DFT results

Nb4Ta3W4 in C2/m, no. 12
functional: DFT-r2SCAN
rigidity modulus: 59.3 GPa
tensile modulus: 164 GPa
Poisson's ratio ν: 0.38
ρ: 14.6 g/cm³
bulk modulus of elasticity: 229 GPa
elastic anisotropy index Aᵁ: 0.40

CuSi2Sr in P2_1/m, no. 11
functional: DFT-r2SCAN
rigidity modulus: 51.6 GPa
tensile modulus: 126 GPa
Poisson's ratio ν: 0.22
ρ: 4.47 g/cm³
bulk modulus of elasticity: 73.8 GPa
elastic anisotropy index Aᵁ: 0.55

CaLaPTe in R3m, no. 160
functional: r2SCAN+rVV10
rigidity modulus: 34.6 GPa
tensile modulus: 86.0 GPa
Poisson's ratio ν: 0.24
ρ: 4.71 g/cm³
bulk modulus of elasticity: 55.5 GPa
elastic anisotropy index Aᵁ: 0.48

N3Ti2Zr in Immm, no. 71
functional: DFT-r2SCAN
rigidity modulus: 173 GPa
tensile modulus: 429 GPa
Poisson's ratio ν: 0.24
ρ: 6.08 g/cm³
bulk modulus of elasticity: 274 GPa
elastic anisotropy index Aᵁ: 0.14

As2Hf3P2Zr in P3m1, no. 156
functional: DFT-r2SCAN
rigidity modulus: 84.9 GPa
tensile modulus: 212 GPa
Poisson's ratio ν: 0.25
ρ: 9.21 g/cm³
bulk modulus of elasticity: 141 GPa
elastic anisotropy index Aᵁ: 0.67

Al4CoRh2 in P4/mmm, no. 123
functional: DFT-r2SCAN
rigidity modulus: 73.9 GPa
tensile modulus: 192 GPa
Poisson's ratio ν: 0.30
ρ: 6.23 g/cm³
bulk modulus of elasticity: 159 GPa
elastic anisotropy index Aᵁ: 0.28

Ta7Ru6B8 in P6/m
functional: DFT-r2SCAN
rigidity modulus: 170 GPa
tensile modulus: 430 GPa
Poisson's ratio ν: 0.27
ρ: 13.3 g/cm³
bulk modulus of elasticity: 310 GPa
elastic anisotropy index Aᵁ: 0.38

Sr2AuSb in Fm-3m
functional: r2SCAN+rVV10
rigidity modulus: 25.7 GPa
tensile modulus: 64.3 GPa
Poisson's ratio ν: 0.25
ρ: 6.82 g/cm³
bulk modulus of elasticity: 42.8 GPa
elastic anisotropy index Aᵁ: 0.36